With HSE06, we obtain for n = 3 Ruddlesden–Popper Sr4Ti3O10 a formation energy from the elements of -3.23 eV/atom.
With r2SCAN, we obtain for the La2InTe (110) surface [Fm-3m] a surface energy σ of 0.49 J m⁻².
With r2SCAN, we obtain for the orthorhombic CaVO3 (121) surface a surface energy σ of 1.09 J m⁻².
With HSE06, we obtain for Al2SbAs [P-4m2] a computed E_gap of 1.33 eV.
Calculations on cubic perovskite RbUO3 with r2SCAN+U yield a theoretical density of 7.57 g/cm3 and an energy relative to competing phases of -58 meV atom⁻¹.
Calculations on Ag2GeS3 [Cmc2_1] with r2SCAN yield a formation energy from the elements of -0.30 eV/atom. As measured, Ag2GeS3 (Cmc21) has a formation enthalpy of -198 kJ/mol (298 K, EMF).
With HSE06, we obtain for Mg3NiO4 [Pm-3m] a phonon mean free path at 50% cumulative lattice thermal conductivity at room temperature (BTE, HSE06) of 198.7 nm and a four-phonon scattering fraction for heat-carrying phonons at room temperature (BTE, HSE06) of 5.8 %.
Calculations on CaPdIn [P-62m] with r2SCAN yield a theoretical density of 6.42 g/cm3, an energy relative to competing phases of 23 meV atom⁻¹, an E_coh per atom of 3.61 eV/atom and a DOS at EF of 0.59 per eV per atom.